[DD-PBE0 on HSE06 geometries] beta-Ga2O3 (C2/m), Li on Ga's site, charge -1, spin 1/2, on the Ga site with 4 O at a mean 1.84 Å, about Cs symmetry, nucleus: Ga with 6 O at 1.93 to 2.12 Å, 4.7 Å from the atom with the most spin, mean of 2 alike (remark: the isotropic part lacks core polarization): Fermi contact term for ⁶⁹Ga = -2.87 MHz, ⁶⁹Ga anisotropic hyperfine parameter b (A∥ = a + 2b) = 0.32 MHz
[r2SCAN on HSE06 geometries] alpha-Al2O3 (R-3c), Ga on Al's site next to Y on Al's site, charge -1, spin 1/2, about C1 symmetry, nucleus: Y with 6 O at 2.03 to 2.34 Å, part of the defect, 2.75 Å from the atom with the most spin (remark: this charge is never the stable one): N↑ − N↓ in the atom's Voronoi cell = 0.070 electrons
[transition-state theory with Eckart tunneling on PBE0-D3(BJ)//ωB97X-D3(BJ)] gas-phase reaction Ir(OH)2F4 + H2O → Ir(OH)3F3 + HF (remark: the same calculation in ωB97M-V missed its lab check on rates; strong spin-orbit coupling is left out): log10 k at 100 °C (high-pressure limit, k in cm³ molecule⁻¹ s⁻¹) = -35.2, log10 k at 200 °C (high-pressure limit, k in cm³ molecule⁻¹ s⁻¹) = -30.4, log10 k at 300 °C (high-pressure limit, k in cm³ molecule⁻¹ s⁻¹) = -27.3, log10 k at 400 °C (high-pressure limit, k in cm³ molecule⁻¹ s⁻¹) = -25.1
[rev-vdW-DF2//r2SCAN+rVV10] Si0.5Ge0.5(100)-(2×1), with one Cl on each dimer atom, etch step (*Ge)2SiCl2 + Cl2(g) → (*Ge)SiCl3 + *GeCl (Cl2 breaking the Si-Ge back bond; once the site has reacted with 1 Cl2), at the Si that starts bonded to Cl at 2.03, Cl at 2.09, Ge at 2.37 and Ge at 2.43 Å, whose 2.43 Å bond breaks, 1.22 nm² cell (remark: r2SCAN+rVV10 missed its lab check on barriers; a lower path may exist; includes the strain of a crowded layer; one random arrangement of the alloy): barrier height ΔE‡ above the adsorbed pre-reaction complex = 0.42 eV, ΔE_TS vs. isolated reactants = 0.19 eV, energy barrier for the reverse reaction = 2.28 eV, ΔE‡_overall (maximum of E_j − E_i with state j after state i) = 0.42 eV
[DFT-PBEsol] Cr at the Mo(110)/Si-terminated 3C-SiC(111) coincidence interface, one solute atom per 0.84 nm², matched at 6:5 surface cells, rotated by 19.5°, SiC strained by 2.3% and 0.2% (remark: the same calculation in r2SCAN missed its lab check; an idealized interface, with no sites tried inside the SiC): change in ideal work of separation per segregant atom, Rice-Wang thermodynamic model, segregant on the Mo fracture surface (negative if embrittling) = -0.02 eV
[r2SCAN+rVV10 on rev-vdW-DF2 geometries] clean Co(0001), ordered monolayer of the alkyne C8H6 (R-C≡CH → RCC* + ½ H2, R = phenyl), 3.17 molecules per nm², 1 per cell (remark: not checked against measurements; uncertain by about 0.2 μB): spin moment change Δm_s of the FM slab on coating = -0.2 μB per molecule
[DD-RSH-CAM] wurtzite AlN (P63mc), Mg on Al's site: closest magnesium–nitrogen distance, charge state +1 = 1.96 Å, Mg off-site displacement, q = +1 = 0.12 Å
[r2SCAN+rVV10] hydroxylated tetragonal SrTiO3(001) with SrO termination (OH bridging two Sr: 3.3 nm⁻², lattice OH: 3.3 nm⁻²), etch step *Sr + *OH + HF(g) + HF(g) → *Sr-F + HF(g) + H2O(g) (HF turning OH into H2O, with a second HF as the proton's relay, with its F going to Sr), 1.21 nm² cell (remark: not checked against measurements; the surface is metastable, as it has a lower form): reaction energy from the separated reactants to the separated products, at the best site found = -0.80 eV
[HSE06 ΔSCF on r2SCAN+rVV10 geometries] hydroxylated monoclinic ZrO2(-111), with 4.5 bridging OH per nm², O atom (bonded to H and C; donating an H bond to O) of intact adsorbed tBuCOOH, coverage 0.75 per nm² (remark: not checked against measurements; at best metastable, as a reacted form is lower): core-level O 1s binding-energy shift (relative to O bonded to H and C in gaseous tBuCOOH) = -1.66 eV
[DFT-r2SCAN] SiC (F-43m, #216), in uniaxial strain normal to (100), lateral lattice held (remark: not checked against measurements; in r2SCAN an instability sets in before the peak): theoretical strength in uniaxial strain, taken at the first true-stress peak = 95.6 GPa, engineering strain corresponding to the ideal tensile strength = 36 %, ratio of theoretical strength to longitudinal modulus = 0.231
[harmonic transition-state theory on rev-vdW-DF2] Si2H6* + Cl* → SiH3SiH2* + HCl* on Ru(0001) predosed to 5.9 Cl per nm², 1.02 nm² cell (remark: this method missed its lab check on clean surfaces' barriers; an adsorbate has partly split; the barrier may be too high, as the path starts above the reactants' lowest state; a lower path, on which other bonds change too, may exist; the barrier may be too low, as DFT didn't follow the whole path): common logarithm of the rate constant of the back reaction in s⁻¹ per site, at 300 °C and unit coverages = 0.0
[DFT-PBEsol] α-cristobalite SiO2(101) with 4.9 single silanols per nm², band of the Si-O stretch of OH bonded to Si (2 modes per cell) at the reacting site after the step Hf-O-H* + GaMe3 → Hf-O-GaMe2* + CH4 (earlier: HfCl4 binds at O-H and loses Cl as HCl, then H2O replaces the grafted group's Cl with OH, releasing HCl (three times)), 1.6 nm² cell (remark: such values missed their lab check in r2SCAN+rVV10; the product may have lower forms): intensity-weighted average harmonic wavenumber = 938 cm^-1